Calculated properties

[vdW-DF2] benzene adsorbed on bare θ-TaN(0001), ending in Ta, coverage 1.12 per nm², intact (remark: the surface is metastable, as it has a lower form): length of the shortest adsorbate-to-surface C-Ta bond = 2.46 Å